Relaxed structures from a DFT study of Ar at the Σ7 (321)[-111] symmetric tilt grain boundary in bcc Mo

They can include metastable forms and reference structures, such as a clean host or a free molecule. Learned potentials proposed many of the starting structures, and made any amorphous part.

A periodic cell (ArMo149), relaxed in r2SCAN with the first 20 atoms held:
150
Lattice="7.2764 6.8065 0 -6.3669 6.8065 0 0 0 25.7458" pbc="T T T"
Mo -0.894 1.156 0.536
Mo -4.533 7.961 0.536
Mo -1.804 7.962 0.536
Mo 0.925 7.962 0.536
Mo 3.654 7.962 0.536
Mo -1.869 3.673 0.943
Mo 0.859 3.672 0.943
Mo 3.588 3.673 0.943
Mo -0.05 10.479 0.943
Mo 2.678 10.479 0.943
Mo 0.036 1.312 23.963
Mo -3.602 8.119 23.963
Mo -0.873 8.119 23.963
Mo 1.855 8.119 23.963
Mo 4.584 8.119 23.963
Mo -2.767 5.698 24.999
Mo -0.039 5.698 24.999
Mo 2.69 5.698 24.999
Mo 5.419 5.698 24.999
Mo 1.78 12.504 24.999
Mo -5.47 5.991 2.034
Mo -2.742 5.992 2.035
Mo -0.013 5.992 2.036
Mo 2.717 5.992 2.034
Mo 5.445 5.993 2.036
Mo -0.016 1.675 2.892
Mo -3.655 8.481 2.889
Mo -0.926 8.481 2.888
Mo 1.804 8.481 2.889
Mo 4.532 8.482 2.892
Mo -3.645 4.06 3.625
Mo -0.919 4.061 3.626
Mo 1.81 4.061 3.625
Mo -1.827 10.867 3.623
Mo 0.903 10.868 3.624
Mo -4.573 6.49 4.527
Mo -1.845 6.489 4.525
Mo 0.884 6.491 4.523
Mo 3.613 6.491 4.524
Mo 6.342 6.49 4.524
Mo -1.845 2.124 5.359
Mo 0.883 2.122 5.354
Mo -2.757 8.929 5.355
Mo -0.022 8.928 5.351
Mo 2.707 8.93 5.356
Mo -2.742 4.536 6.179
Mo -0.016 4.535 6.18
Mo 2.714 4.538 6.173
Mo -0.922 11.347 6.169
Mo 1.807 11.344 6.172
Mo -0.019 0.176 7.034
Mo -3.658 6.974 7.03
Mo -0.928 6.974 7.026
Mo 1.804 6.977 7.027
Mo 4.53 6.98 7.03
Mo -0.927 2.597 7.9
Mo 1.803 2.598 7.9
Mo -1.825 9.397 7.868
Mo 0.899 9.398 7.878
Mo 3.622 9.402 7.899
Mo -4.56 5.001 8.686
Mo -1.835 5.006 8.693
Mo 0.889 5.015 8.687
Mo 3.627 5.015 8.673
Mo -0.001 11.815 8.674
Mo -2.733 7.451 9.534
Mo 0.005 7.457 9.528
Mo 2.715 7.472 9.547
Mo -5.478 7.453 9.55
Mo 5.441 7.46 9.554
Mo 2.719 3.041 10.379
Mo -0.899 9.848 10.399
Mo -2.73 3.05 10.499
Mo -0.012 3.049 10.489
Mo 1.814 9.844 10.485
Mo -3.688 5.426 11.102
Mo -0.95 5.473 11.111
Mo 1.794 5.457 11.081
Mo 4.528 5.48 11.063
Mo 0.866 12.236 11.096
Mo -4.588 7.861 12.042
Mo -1.821 7.854 11.991
Mo -0.91 1.105 12.1
Mo 0.911 7.924 12.112
Mo 3.636 7.896 12.106
Mo 0.008 5.713 13.428
Mo -2.764 5.751 13.429
Mo 2.73 5.753 13.44
Mo 5.466 5.793 13.442
Ar -2.72 10.07 13.408
Mo 1.788 12.561 13.428
Mo -1.756 3.183 13.811
Mo 0.765 3.162 13.838
Mo 0.203 9.991 13.835
Mo 2.708 10.012 13.782
Mo -4.562 7.676 14.942
Mo 0.927 7.663 14.936
Mo 3.629 7.677 14.925
Mo 6.36 7.657 14.948
Mo -1.792 7.633 14.98
Mo -3.64 5.161 15.777
Mo -0.916 5.188 15.778
Mo 1.82 5.176 15.835
Mo 4.559 5.183 15.823
Mo 0.92 11.955 15.79
Mo -0.008 2.772 16.535
Mo 1.829 9.579 16.545
Mo 4.55 9.59 16.517
Mo 2.724 2.766 16.56
Mo -0.897 9.57 16.571
Mo -5.449 7.133 17.424
Mo -2.71 7.138 17.425
Mo 0.024 7.14 17.448
Mo 2.744 7.149 17.437
Mo 5.466 7.128 17.425
Mo -1.81 4.696 18.26
Mo 0.916 4.7 18.264
Mo 3.655 4.692 18.274
Mo 0.025 11.495 18.272
Mo 2.748 11.498 18.266
Mo -0.905 2.272 19.078
Mo 1.829 2.27 19.07
Mo -1.809 9.076 19.091
Mo 0.92 9.076 19.09
Mo 3.65 9.076 19.078
Mo -3.63 6.631 19.933
Mo -0.901 6.626 19.943
Mo 1.831 6.628 19.944
Mo 4.559 6.627 19.938
Mo 0.92 13.44 19.935
Mo -2.717 4.194 20.803
Mo 0.012 4.19 20.801
Mo 2.741 4.193 20.802
Mo -0.895 11.001 20.809
Mo 1.834 11.001 20.804
Mo 0.912 1.782 21.585
Mo -2.729 8.589 21.582
Mo 0.004 8.588 21.585
Mo 2.735 8.589 21.584
Mo 5.462 8.59 21.582
Mo -4.547 6.113 22.441
Mo -1.82 6.112 22.441
Mo 0.911 6.112 22.445
Mo 3.639 6.112 22.444
Mo 6.368 6.112 22.443
Mo -0.918 3.731 23.409
Mo 1.81 3.731 23.413
Mo -1.828 10.538 23.413
Mo 0.902 10.539 23.415
Mo 3.63 10.538 23.413

A periodic cell (ArMo149), relaxed in r2SCAN with the first 20 atoms held:
150
Lattice="7.2764 6.8065 0 -6.3669 6.8065 0 0 0 25.7458" pbc="T T T"
Mo -0.894 1.156 0.536
Mo -4.533 7.961 0.536
Mo -1.804 7.962 0.536
Mo 0.925 7.962 0.536
Mo 3.654 7.962 0.536
Mo -1.869 3.673 0.943
Mo 0.859 3.672 0.943
Mo 3.588 3.673 0.943
Mo -0.05 10.479 0.943
Mo 2.678 10.479 0.943
Mo 0.036 1.312 23.963
Mo -3.602 8.119 23.963
Mo -0.873 8.119 23.963
Mo 1.855 8.119 23.963
Mo 4.584 8.119 23.963
Mo -2.767 5.698 24.999
Mo -0.039 5.698 24.999
Mo 2.69 5.698 24.999
Mo 5.419 5.698 24.999
Mo 1.78 12.504 24.999
Mo -5.479 6.002 2.038
Mo -2.748 5.997 2.032
Mo -0.025 5.999 2.036
Mo 2.706 6 2.034
Mo 5.436 6.001 2.036
Mo -0.028 1.689 2.891
Mo -3.666 8.495 2.888
Mo -0.939 8.492 2.886
Mo 1.792 8.493 2.886
Mo 4.521 8.494 2.888
Mo -3.659 4.075 3.623
Mo -0.931 4.073 3.627
Mo 1.798 4.074 3.621
Mo -1.84 10.88 3.619
Mo 0.889 10.879 3.622
Mo -4.589 6.504 4.517
Mo -1.865 6.505 4.525
Mo 0.869 6.506 4.52
Mo 3.597 6.509 4.52
Mo 6.326 6.508 4.52
Mo -0.039 8.949 5.345
Mo 2.694 8.949 5.349
Mo -1.862 2.143 5.356
Mo 0.866 2.132 5.36
Mo -2.776 8.946 5.356
Mo -2.761 4.561 6.182
Mo -0.035 4.557 6.175
Mo 2.692 4.56 6.167
Mo -0.942 11.366 6.163
Mo 1.789 11.372 6.172
Mo -0.039 0.202 7.031
Mo -3.673 7.002 7.042
Mo -0.94 6.998 7.017
Mo 1.782 7.004 7.025
Mo 4.513 7.003 7.028
Mo -0.96 2.629 7.909
Mo 1.761 2.633 7.899
Mo -1.856 9.424 7.868
Mo 0.889 9.421 7.862
Mo 3.601 9.427 7.896
Mo -4.59 5.02 8.683
Mo -1.855 5.035 8.688
Mo 0.87 5.042 8.678
Mo 3.594 5.05 8.659
Mo -0.041 11.834 8.667
Mo -5.514 7.48 9.54
Mo -2.787 7.49 9.498
Mo -0.034 7.476 9.521
Mo 2.704 7.496 9.534
Mo 5.415 7.494 9.558
Mo -0.895 9.895 10.285
Mo 2.632 3.096 10.391
Mo -2.768 3.069 10.528
Mo -0.064 3.11 10.496
Mo 1.802 9.88 10.486
Mo -3.711 5.488 11.07
Mo -0.991 5.512 11.081
Mo 1.753 5.495 11.082
Mo 4.481 5.478 11.069
Mo 0.833 12.266 11.077
Mo -0.88 1.12 12.109
Mo -4.687 7.895 12.06
Mo 1.022 7.92 12.112
Mo 3.597 7.908 12.125
Ar -1.848 8.581 12.313
Mo -2.733 5.642 13.414
Mo 2.723 5.642 13.437
Mo -0.002 5.654 13.401
Mo 5.46 5.691 13.401
Mo 1.822 12.509 13.392
Mo -1.776 3.17 13.816
Mo 2.782 9.986 13.846
Mo 0.927 3.159 13.863
Mo 0.154 10.05 14.011
Mo -2.748 10.102 14.133
Mo -4.515 7.625 14.923
Mo 0.938 7.631 14.93
Mo 3.667 7.633 14.931
Mo 6.385 7.626 14.924
Mo -1.774 7.603 14.992
Mo -3.61 5.128 15.764
Mo -0.88 5.137 15.781
Mo 1.822 5.162 15.811
Mo 4.569 5.151 15.81
Mo 0.94 11.935 15.776
Mo 0.011 2.744 16.521
Mo 2.736 2.758 16.547
Mo 4.564 9.554 16.527
Mo -0.872 9.549 16.581
Mo 1.854 9.544 16.561
Mo -5.423 7.119 17.427
Mo -2.697 7.112 17.415
Mo 0.038 7.119 17.44
Mo 2.763 7.12 17.436
Mo 5.498 7.119 17.428
Mo -1.79 4.669 18.256
Mo 0.933 4.668 18.274
Mo 3.663 4.675 18.277
Mo 0.033 11.478 18.267
Mo 2.762 11.481 18.264
Mo -0.894 2.247 19.079
Mo 1.831 2.24 19.086
Mo -1.805 9.056 19.086
Mo 0.935 9.056 19.096
Mo 3.662 9.057 19.087
Mo -3.617 6.608 19.942
Mo -0.894 6.61 19.937
Mo 1.84 6.613 19.943
Mo 4.57 6.612 19.94
Mo 0.93 13.416 19.94
Mo -2.707 4.18 20.805
Mo 0.018 4.182 20.807
Mo 2.748 4.182 20.811
Mo -0.889 10.986 20.811
Mo 1.839 10.988 20.805
Mo 0.919 1.77 21.579
Mo -2.718 8.576 21.586
Mo 0.01 8.578 21.586
Mo 2.741 8.576 21.585
Mo 5.469 8.577 21.582
Mo -4.539 6.105 22.442
Mo -1.812 6.104 22.445
Mo 0.912 6.105 22.444
Mo 3.643 6.105 22.446
Mo 6.374 6.105 22.445
Mo -0.912 3.727 23.414
Mo 1.816 3.728 23.415
Mo -1.821 10.534 23.418
Mo 0.908 10.536 23.419
Mo 3.635 10.535 23.414

A periodic cell (ArMo149), relaxed in r2SCAN with the first 20 atoms held:
150
Lattice="7.2764 6.8065 0 -6.3669 6.8065 0 0 0 25.7458" pbc="T T T"
Mo -0.894 1.156 0.536
Mo -4.533 7.961 0.536
Mo -1.804 7.962 0.536
Mo 0.925 7.962 0.536
Mo 3.654 7.962 0.536
Mo -1.869 3.673 0.943
Mo 0.859 3.672 0.943
Mo 3.588 3.673 0.943
Mo -0.05 10.479 0.943
Mo 2.678 10.479 0.943
Mo 0.036 1.312 23.963
Mo -3.602 8.119 23.963
Mo -0.873 8.119 23.963
Mo 1.855 8.119 23.963
Mo 4.584 8.119 23.963
Mo -2.767 5.698 24.999
Mo -0.039 5.698 24.999
Mo 2.69 5.698 24.999
Mo 5.419 5.698 24.999
Mo 1.78 12.504 24.999
Mo -5.464 5.975 2.035
Mo -2.737 5.975 2.036
Mo -0.008 5.975 2.034
Mo 2.72 5.977 2.037
Mo 5.449 5.976 2.035
Mo -0.008 1.647 2.893
Mo -3.648 8.452 2.896
Mo -0.918 8.453 2.894
Mo 1.812 8.452 2.893
Mo 4.541 8.454 2.893
Mo -3.637 4.028 3.627
Mo -0.909 4.027 3.626
Mo 1.819 4.028 3.625
Mo -1.818 10.835 3.623
Mo 0.912 10.835 3.622
Mo -4.562 6.448 4.53
Mo -1.833 6.448 4.527
Mo 0.892 6.449 4.527
Mo 3.623 6.449 4.526
Mo 6.352 6.448 4.527
Mo -1.829 2.074 5.363
Mo 0.896 2.074 5.367
Mo -2.742 8.881 5.358
Mo -0.011 8.882 5.356
Mo 2.72 8.881 5.357
Mo -2.731 4.483 6.184
Mo -0.008 4.486 6.182
Mo 2.723 4.486 6.175
Mo -0.912 11.29 6.175
Mo 1.817 11.291 6.183
Mo -0.005 0.1 7.034
Mo -3.644 6.904 7.031
Mo -0.92 6.906 7.035
Mo 1.815 6.91 7.029
Mo 4.544 6.909 7.034
Mo -0.921 2.521 7.897
Mo 1.803 2.515 7.884
Mo -1.831 9.329 7.878
Mo 0.912 9.329 7.87
Mo 3.637 9.331 7.885
Mo -4.542 4.937 8.709
Mo -1.821 4.934 8.719
Mo 0.903 4.934 8.697
Mo 3.634 4.941 8.693
Mo 0.005 11.745 8.703
Mo 0.017 7.372 9.528
Mo 2.74 7.375 9.542
Mo 5.471 7.374 9.548
Mo -5.447 7.37 9.551
Mo -2.726 7.365 9.552
Mo 2.699 2.992 10.433
Mo -0.9 9.786 10.393
Mo 1.832 9.784 10.43
Mo -2.743 2.982 10.482
Mo -0.026 2.981 10.483
Mo 1.794 5.377 11.144
Mo 4.54 5.369 11.148
Mo -3.627 5.349 11.211
Mo -0.909 5.354 11.176
Mo 0.91 12.157 11.166
Mo -1.789 7.849 11.956
Mo 0.918 7.866 12.046
Mo -0.916 1.03 12.054
Mo 3.648 7.85 12.05
Mo -4.549 7.853 12.057
Mo 3.594 3.48 12.863
Mo 0.094 10.234 12.987
Mo 0.864 3.311 13.229
Mo -1.844 3.356 13.315
Mo 2.744 10.141 13.263
Mo -5.464 5.845 13.517
Mo -0.014 5.837 13.519
Mo 2.697 5.814 13.488
Mo -2.735 5.853 13.54
Mo 5.453 5.852 13.527
Ar -1.971 8.532 14.639
Mo -0.864 1.044 14.896
Mo 1.006 7.849 14.896
Mo 3.604 7.819 14.886
Mo -4.666 7.778 14.951
Mo -3.66 5.206 15.82
Mo 1.813 5.232 15.813
Mo 4.534 5.222 15.83
Mo -0.924 5.253 15.81
Mo 0.883 12.006 15.8
Mo -0.023 2.881 16.531
Mo 4.545 9.647 16.5
Mo 1.829 9.655 16.546
Mo 2.684 2.837 16.635
Mo -0.858 9.627 16.694
Mo -5.474 7.179 17.413
Mo -2.74 7.175 17.445
Mo 0.008 7.184 17.422
Mo 2.745 7.203 17.417
Mo 5.457 7.199 17.396
Mo -1.818 4.752 18.262
Mo 0.915 4.756 18.266
Mo 3.641 4.756 18.28
Mo 0 11.545 18.273
Mo 2.728 11.539 18.261
Mo -0.913 2.323 19.064
Mo 1.81 2.326 19.068
Mo -1.808 9.115 19.094
Mo 0.93 9.114 19.104
Mo 3.647 9.12 19.077
Mo -3.631 6.674 19.919
Mo -0.899 6.668 19.941
Mo 1.822 6.673 19.932
Mo 4.554 6.674 19.928
Mo 0.914 13.487 19.927
Mo -2.721 4.225 20.793
Mo 0.006 4.221 20.796
Mo 2.734 4.221 20.801
Mo -0.901 11.03 20.804
Mo 1.828 11.036 20.8
Mo 0.905 1.799 21.579
Mo -2.736 8.614 21.578
Mo 0.001 8.616 21.589
Mo 2.733 8.614 21.585
Mo 5.455 8.616 21.583
Mo -4.551 6.127 22.443
Mo -1.824 6.132 22.434
Mo 0.91 6.128 22.439
Mo 3.637 6.132 22.439
Mo 6.364 6.131 22.439
Mo -0.921 3.741 23.404
Mo 1.807 3.741 23.407
Mo -1.832 10.549 23.409
Mo 0.897 10.549 23.404
Mo 3.626 10.549 23.404

A periodic cell (ArMo149), relaxed in r2SCAN with the first 20 atoms held:
150
Lattice="7.2764 6.8065 0 -6.3669 6.8065 0 0 0 25.7458" pbc="T T T"
Mo -0.894 1.156 0.536
Mo -4.533 7.961 0.536
Mo -1.804 7.962 0.536
Mo 0.925 7.962 0.536
Mo 3.654 7.962 0.536
Mo -1.869 3.673 0.943
Mo 0.859 3.672 0.943
Mo 3.588 3.673 0.943
Mo -0.05 10.479 0.943
Mo 2.678 10.479 0.943
Mo 0.036 1.312 23.963
Mo -3.602 8.119 23.963
Mo -0.873 8.119 23.963
Mo 1.855 8.119 23.963
Mo 4.584 8.119 23.963
Mo -2.767 5.698 24.999
Mo -0.039 5.698 24.999
Mo 2.69 5.698 24.999
Mo 5.419 5.698 24.999
Mo 1.78 12.504 24.999
Mo -5.467 6.016 2.037
Mo -2.739 6.016 2.04
Mo -0.008 6.014 2.035
Mo 2.721 6.015 2.038
Mo 5.449 6.016 2.037
Mo -0.013 1.716 2.885
Mo -3.654 8.523 2.89
Mo -0.923 8.522 2.887
Mo 1.806 8.523 2.888
Mo 4.535 8.523 2.887
Mo -3.64 4.105 3.628
Mo -0.91 4.101 3.631
Mo 1.818 4.105 3.632
Mo -1.818 10.912 3.625
Mo 0.91 10.912 3.628
Mo -1.836 6.548 4.521
Mo 3.623 6.547 4.524
Mo -4.565 6.553 4.532
Mo 0.893 6.55 4.521
Mo 6.352 6.556 4.528
Mo -1.831 2.195 5.364
Mo 0.903 2.195 5.373
Mo -2.74 8.999 5.357
Mo -0.015 9.001 5.361
Mo 2.72 8.999 5.362
Mo -2.733 4.621 6.18
Mo -0.01 4.622 6.179
Mo 2.731 4.612 6.174
Mo -0.903 11.419 6.171
Mo 1.822 11.422 6.176
Mo -0.008 0.255 7.034
Mo -3.638 7.064 7.035
Mo -0.913 7.069 7.029
Mo 1.815 7.075 7.021
Mo 4.539 7.06 7.034
Mo -0.911 2.689 7.895
Mo 1.813 2.687 7.892
Mo -1.824 9.494 7.902
Mo 0.908 9.499 7.89
Mo 3.64 9.507 7.913
Mo 0.915 5.117 8.636
Mo 3.655 5.131 8.642
Mo -4.542 5.092 8.684
Mo -1.82 5.125 8.681
Mo 0.016 11.906 8.668
Mo -2.709 7.549 9.544
Mo -5.435 7.585 9.533
Mo 0.009 7.587 9.544
Mo 2.727 7.602 9.544
Mo 5.467 7.58 9.543
Mo -2.663 3.136 10.536
Mo -0.059 3.154 10.517
Mo -0.8 9.945 10.508
Mo 1.808 9.956 10.548
Mo 1.813 5.634 11.02
Mo 4.56 5.656 11.01
Mo -3.66 5.563 11.067
Mo -0.919 5.571 11.069
Mo 0.894 12.406 11.062
Ar 2.708 3.279 11.151
Mo -1.673 7.863 12.136
Mo 1.006 7.919 12.135
Mo 3.719 7.956 12.139
Mo -0.814 1.138 12.155
Mo -4.432 7.864 12.221
Mo -2.735 5.549 13.395
Mo 0.005 5.542 13.399
Mo 5.427 5.545 13.372
Mo 2.722 5.636 13.421
Mo 1.795 12.357 13.385
Mo -1.812 3.069 13.899
Mo -0.011 9.877 13.882
Mo 2.738 9.877 13.874
Mo 0.887 3.082 14.004
Mo -2.721 9.887 14.021
Mo -4.579 7.514 14.932
Mo -1.849 7.529 14.928
Mo 3.62 7.538 14.921
Mo 6.34 7.52 14.921
Mo 0.881 7.551 14.922
Mo -3.648 5.061 15.776
Mo -0.92 5.077 15.784
Mo 1.813 5.075 15.797
Mo 4.546 5.065 15.78
Mo 0.897 11.86 15.775
Mo -0.016 2.67 16.532
Mo -0.918 9.473 16.548
Mo 1.801 9.477 16.526
Mo 4.534 9.48 16.531
Mo 2.717 2.669 16.552
Mo -5.458 7.046 17.424
Mo -2.731 7.048 17.427
Mo -0.002 7.049 17.427
Mo 2.727 7.05 17.425
Mo 5.457 7.048 17.422
Mo -1.818 4.608 18.263
Mo 0.909 4.611 18.266
Mo 3.643 4.612 18.267
Mo 0.003 11.418 18.263
Mo 2.729 11.418 18.26
Mo -0.918 2.196 19.081
Mo 1.811 2.198 19.081
Mo -1.823 9.004 19.083
Mo 0.907 9.006 19.08
Mo 3.631 9.004 19.076
Mo -3.638 6.565 19.935
Mo -0.91 6.568 19.933
Mo 1.819 6.567 19.934
Mo 4.548 6.568 19.934
Mo 0.909 13.372 19.934
Mo -2.727 4.147 20.804
Mo 0.002 4.148 20.806
Mo 2.732 4.147 20.807
Mo -0.906 10.953 20.804
Mo 1.822 10.952 20.802
Mo 0.908 1.738 21.579
Mo -2.729 8.546 21.58
Mo -0.001 8.545 21.579
Mo 2.728 8.546 21.579
Mo 5.456 8.546 21.576
Mo -4.554 6.085 22.445
Mo -1.825 6.085 22.446
Mo 0.903 6.086 22.445
Mo 3.632 6.085 22.445
Mo 6.361 6.085 22.444
Mo -0.919 3.717 23.415
Mo 1.81 3.717 23.416
Mo -1.828 10.523 23.415
Mo 0.9 10.524 23.415
Mo 3.628 10.524 23.413

A periodic cell (ArMo149), relaxed in r2SCAN with the first 20 atoms held:
150
Lattice="7.2764 6.8065 0 -6.3669 6.8065 0 0 0 25.7458" pbc="T T T"
Mo -0.894 1.156 0.536
Mo -4.533 7.961 0.536
Mo -1.804 7.962 0.536
Mo 0.925 7.962 0.536
Mo 3.654 7.962 0.536
Mo -1.869 3.673 0.943
Mo 0.859 3.672 0.943
Mo 3.588 3.673 0.943
Mo -0.05 10.479 0.943
Mo 2.678 10.479 0.943
Mo 0.036 1.312 23.963
Mo -3.602 8.119 23.963
Mo -0.873 8.119 23.963
Mo 1.855 8.119 23.963
Mo 4.584 8.119 23.963
Mo -2.767 5.698 24.999
Mo -0.039 5.698 24.999
Mo 2.69 5.698 24.999
Mo 5.419 5.698 24.999
Mo 1.78 12.504 24.999
Mo -5.466 6.012 2.042
Mo -2.738 6.012 2.041
Mo -0.011 6.014 2.043
Mo 2.719 6.014 2.039
Mo 5.448 6.013 2.041
Mo -0.014 1.711 2.893
Mo -3.652 8.518 2.89
Mo -0.926 8.518 2.891
Mo 1.805 8.518 2.891
Mo 4.532 8.518 2.893
Mo -3.64 4.099 3.635
Mo -0.911 4.099 3.636
Mo 1.818 4.099 3.631
Mo -1.822 10.906 3.631
Mo 0.907 10.905 3.632
Mo -4.569 6.54 4.531
Mo -1.84 6.544 4.531
Mo 0.89 6.542 4.527
Mo 3.619 6.543 4.529
Mo 6.348 6.543 4.53
Mo -1.835 2.182 5.366
Mo 0.893 2.181 5.369
Mo -2.746 8.988 5.369
Mo -0.014 8.99 5.363
Mo 2.711 8.991 5.367
Mo -2.736 4.603 6.185
Mo -0.006 4.603 6.181
Mo 2.722 4.605 6.184
Mo -0.913 11.414 6.179
Mo 1.813 11.414 6.184
Mo -0.009 0.25 7.046
Mo -3.646 7.049 7.042
Mo -0.914 7.047 7.037
Mo 1.812 7.055 7.037
Mo 4.543 7.058 7.04
Mo -0.914 2.69 7.923
Mo 1.81 2.682 7.914
Mo -1.818 9.487 7.897
Mo 0.897 9.488 7.909
Mo 3.633 9.488 7.911
Mo -4.543 5.085 8.682
Mo -1.81 5.093 8.69
Mo 0.913 5.099 8.686
Mo 3.649 5.094 8.674
Mo 0.003 11.894 8.687
Mo -2.724 7.563 9.54
Mo -0.002 7.583 9.55
Mo 2.722 7.582 9.546
Mo -5.459 7.564 9.557
Mo 5.46 7.578 9.566
Mo 2.764 3.118 10.435
Mo -0.896 9.941 10.549
Mo 1.841 9.944 10.542
Mo -2.704 3.124 10.559
Mo 0.025 3.146 10.561
Mo 4.53 5.603 11.045
Mo 1.808 5.686 11.017
Mo -3.669 5.556 11.07
Mo -0.944 5.569 11.065
Mo 0.885 12.364 11.061
Mo -0.848 1.138 12.135
Mo -4.507 7.938 12.099
Mo -1.757 7.954 12.143
Mo 0.991 7.985 12.152
Mo 3.719 7.95 12.173
Ar 2.402 4.881 13.198
Mo -2.732 5.612 13.398
Mo -0.088 5.637 13.396
Mo 5.453 5.593 13.37
Mo 1.783 12.406 13.385
Mo -2.533 9.732 13.817
Mo -1.812 3.093 13.879
Mo 0.055 9.899 13.876
Mo 2.76 9.915 13.864
Mo 0.804 2.987 14.017
Mo -4.567 7.55 14.914
Mo -1.806 7.545 14.949
Mo 3.615 7.529 14.894
Mo 6.324 7.529 14.929
Mo 0.907 7.565 14.918
Mo -3.641 5.078 15.769
Mo -0.926 5.074 15.797
Mo 1.813 5.114 15.828
Mo 4.546 5.088 15.768
Mo 0.91 11.881 15.773
Mo -0.029 2.676 16.518
Mo 2.725 2.687 16.534
Mo -0.913 9.485 16.539
Mo 1.806 9.493 16.529
Mo 4.512 9.471 16.511
Mo -5.457 7.057 17.419
Mo -2.735 7.061 17.435
Mo 0.003 7.067 17.428
Mo 2.734 7.058 17.414
Mo 5.459 7.056 17.419
Mo 0.922 4.627 18.244
Mo 0.002 11.428 18.25
Mo -1.815 4.624 18.258
Mo 3.651 4.619 18.257
Mo 2.734 11.425 18.254
Mo -0.917 2.214 19.07
Mo 1.811 2.212 19.069
Mo -1.822 9.015 19.079
Mo 0.907 9.012 19.078
Mo 3.635 9.01 19.069
Mo -3.64 6.576 19.931
Mo -0.906 6.568 19.931
Mo 1.826 6.576 19.927
Mo 4.549 6.574 19.932
Mo 0.91 13.382 19.927
Mo -2.729 4.154 20.802
Mo 0.002 4.153 20.808
Mo 2.729 4.152 20.798
Mo -0.904 10.958 20.799
Mo 1.823 10.96 20.797
Mo 0.907 1.743 21.577
Mo -2.731 8.551 21.575
Mo 0.001 8.55 21.577
Mo 2.728 8.552 21.576
Mo 5.457 8.55 21.574
Mo -4.555 6.089 22.442
Mo -1.827 6.09 22.444
Mo 0.903 6.089 22.444
Mo 3.632 6.089 22.44
Mo 6.362 6.089 22.443
Mo -0.916 3.718 23.408
Mo 1.812 3.72 23.414
Mo -1.829 10.525 23.413
Mo 0.899 10.525 23.413
Mo 3.629 10.523 23.408
